Q: What does r2SCAN+D3(BJ) give for Hf2PtS2Se4 (Cm) (+1% uniaxial strain along [001])?
A: The electron band mass is 1.57 m₀.

Task: estimate the HLE17 result for magnesium beryllium cadmium telluride (MgBeCd₂Te₄) (#156).
Answer: electron band mass 0.18 m₀

Task: estimate the r2SCAN+D3(BJ) result for lithium niobium oxide (LiNb₁₃O₃₃) (#12) (shear strain of +0.75% between the [100] and [010] directions) (remark: doubtful: the cells may differ in a second way, such as a distortion that only some of them made, so their differences needn't come from the stated change).
Answer: electron band mass 0.88 m₀

Task: estimate the r2SCAN result for Al₃BGaP₅ (#8) (+2% uniaxial deformation along [001], cell otherwise fixed).
Answer: electron band mass 0.34 m₀